Simulation summary

r2SCAN run on NiTi6N7 (1 1 0) surface in #139 finished: workfunction = 2.99 eV